Calculated properties

formula	symmetry	case	method	remark	result
Sr2InBi5	#65	+6.75% shear deformation between [100] and [010]	r²SCAN	-	mean distance to the nearest neighbour 3.417 Å; shortest distance from Sr to its first shell of neighbours 3.418 Å; longest distance from Sr to its first shell of neighbours 3.689 Å
tin monoxide	#31	+6.75% shear deformation between [100] and [001]	r²SCAN+D3(BJ)	-	mean distance to the nearest neighbour 2.123 Å; shortest distance from O to its first shell of neighbours 2.123 Å; longest distance from O to its first shell of neighbours 2.144 Å
Ga4B3N6P	#160	using the Al4B3N6P cell parameters	r²SCAN	-	mean distance to the nearest neighbour 1.709 Å; mean distance from the Ga site to its first shell of neighbours 1.876 Å
W2Mo2Ni	#1	(001)-plane biaxial strain: +1.5%, cell clamped out of plane	r²SCAN	-	mean distance to the nearest neighbour 2.672 Å; shortest distance from W to its first shell of neighbours 2.669 Å; longest distance from W to its first shell of neighbours 3.252 Å
Au2CuIn4	#166	using the Au2CuSn4 cell parameters	r²SCAN	-	mean distance to the nearest neighbour 2.716 Å; mean distance from the In site to its first shell of neighbours 3.060 Å
bismuth oxyselenide	#139	-2.4% uniaxial deformation along [100], cell otherwise fixed	HSE	-	mean distance to the nearest neighbour 2.479 Å; shortest distance from Se to its first shell of neighbours 3.248 Å; longest distance from Se to its first shell of neighbours 3.876 Å
Cr2AgS4	#227	tetrahedral magnetic structure	GGA-PBEsol	-	mean distance to the nearest neighbour 2.367 Å
MgHg2Cd2Te5	#160	using the MgHg2Zn2Te5 cell parameters	r²SCAN	-	mean distance to the nearest neighbour 2.752 Å; mean distance from the Cd site to its 4 nearest neighbours 2.764 Å
Ti3SSe3Te2	#156	using the Hf3SSe3Te2 cell parameters	r²SCAN+D3(BJ)	-	mean distance to the nearest neighbour 2.612 Å; mean distance from the Ti site to its 6 nearest neighbours 2.649 Å
PbSnSeTe	#25	(001)-plane biaxial strain: +2.4%, cell clamped out of plane	r²SCAN	-	mean distance to the nearest neighbour 3.035 Å; shortest distance from Pb to its first shell of neighbours 3.024 Å; longest distance from Pb to its first shell of neighbours 3.339 Å
SmAuO3	Pm-3m	on the lattice of SmCuO3	GGA-PBEsol	-	mean distance to the nearest neighbour 2.041 Å; mean distance from the Au site to its 6 nearest neighbours 1.884 Å
CoAuCuBi3	P-3m1	on the lattice of CoAuCuSn3	r²SCAN	-	mean distance to the nearest neighbour 2.608 Å; mean distance from the Bi site to its 6 nearest neighbours 2.710 Å
MgCdZn2S4	#121	(001)-plane biaxial strain: +2.25%, cell clamped out of plane	HSE	-	mean distance to the nearest neighbour 2.433 Å; shortest distance from S to its first shell of neighbours 2.405 Å; longest distance from S to its first shell of neighbours 2.565 Å
C11b Cr2Al	#139	+2% uniaxial deformation along [100], cell otherwise fixed	r²SCAN	-	mean distance to the nearest neighbour 2.460 Å; shortest distance from Cr to its first shell of neighbours 2.374 Å; longest distance from Cr to its first shell of neighbours 2.374 Å
KAlSe2	#140	(001)-plane biaxial strain: +2.4%, cell clamped out of plane	HSE	-	mean distance to the nearest neighbour 2.619 Å; shortest distance from K to its first shell of neighbours 3.218 Å; longest distance from K to its first shell of neighbours 3.538 Å
Mg2Cd3ZnS6	P2/m	-3% uniaxial strain along [001], other dimensions held	r²SCAN	doubtful: the cell's symmetry or starting geometry may have kept it from a lower structure	mean distance to the nearest neighbour 2.616 Å; shortest distance from Cd to its first shell of neighbours 2.626 Å; longest distance from Cd to its first shell of neighbours 2.667 Å
MnPtCuAl	#216	uudd state	GGA-PBEsol	-	mean distance to the nearest neighbour 2.596 Å
LuZnGe	#194	using the LaZnGe cell parameters	GGA-PBEsol	-	mean distance to the nearest neighbour 2.716 Å; mean distance from the Lu site to its 12 nearest neighbours 3.262 Å
Hf3ZrO8	#38	(001)-plane biaxial strain: +3%, cell clamped out of plane	r²SCAN	-	mean distance to the nearest neighbour 2.089 Å; shortest distance from Zr to its first shell of neighbours 2.096 Å; longest distance from Zr to its first shell of neighbours 2.098 Å
C5H5NTe3	#2	(001)-plane biaxial strain: +2.4%, cell clamped out of plane	r²SCAN+D3(BJ)	-	mean distance to the nearest neighbour 1.395 Å; shortest distance from C to its first shell of neighbours 1.087 Å; longest distance from C to its first shell of neighbours 1.487 Å
Pt8Al	#139	-3% uniaxial deformation along [001], cell otherwise fixed	r²SCAN	-	mean distance to the nearest neighbour 2.701 Å; shortest distance from Pt to its first shell of neighbours 2.690 Å; longest distance from Pt to its first shell of neighbours 2.834 Å
Mo3VS8	#187	(0001)-plane biaxial strain: +1.5%, cell clamped out of plane	rev-vdW-DF2	-	mean distance to the nearest neighbour 2.407 Å; shortest distance from S to its first shell of neighbours 2.367 Å; longest distance from S to its first shell of neighbours 2.420 Å
NaLi2Rh3S6	#148	+1.6% uniaxial deformation along [0001], cell otherwise fixed	HSE	-	mean distance to the nearest neighbour 2.465 Å; shortest distance from S to its first shell of neighbours 2.371 Å; longest distance from S to its first shell of neighbours 2.778 Å
CoNiRu6	Cmmm	on the lattice of CoNiCu6	GGA-PBEsol	-	mean distance to the nearest neighbour 2.387 Å; mean distance from the Ru site to its 14 nearest neighbours 2.614 Å
ZrGa2-type TiAl2	-	(100)-plane biaxial strain: +2.25%, cell clamped out of plane	r²SCAN	-	mean distance to the nearest neighbour 2.752 Å; shortest distance from Al to its first shell of neighbours 2.729 Å; longest distance from Al to its first shell of neighbours 2.954 Å
InAlS2	#8	using the InAlSe2 cell parameters	r²SCAN	-	mean distance to the nearest neighbour 2.446 Å; mean distance from the S site to its 2 nearest neighbours 2.281 Å
corundum-type In2O3	R-3c	+0.75% shear strain between [0001] and [1-100]	HSE	-	mean distance to the nearest neighbour 2.126 Å; shortest distance from O to its first shell of neighbours 2.125 Å; longest distance from O to its first shell of neighbours 2.265 Å
MnFe2Si	#123	spin spiral, turn angle 120°	GGA-PBEsol	-	mean distance to the nearest neighbour 2.393 Å
chromium(III) oxychloride	-	two-dimensional crystal, in-plane uniaxial ε = +1%, ⊥ shortest lattice translation, other dimensions kept constant	r²SCAN	-	mean distance to the nearest neighbour 2.108 Å; height between the outermost atoms 5.060 Å; shortest distance from Cl to its first shell of neighbours 2.326 Å; longest distance from Cl to its first shell of neighbours 2.326 Å
MgLa4Ag2Zn	R-3m	+1% uniaxial strain along [0001], other dimensions held	r²SCAN	-	mean distance to the nearest neighbour 3.218 Å; shortest distance from Mg to its first shell of neighbours 3.410 Å; longest distance from Mg to its first shell of neighbours 3.682 Å
SnMgSSe	-	two-dimensional crystal, biaxial in-plane strain ε = +2.25%	GGA-PBEsol	-	mean distance to the nearest neighbour 2.573 Å; height between the outermost atoms 4.626 Å; shortest distance from Se to its first shell of neighbours 2.766 Å; longest distance from Se to its first shell of neighbours 2.766 Å
RbSc2TlSe4	#187	using the RbY2TlSe4 cell parameters	HSE	-	mean distance to the nearest neighbour 2.977 Å; mean distance from the Sc site to its 6 nearest neighbours 2.810 Å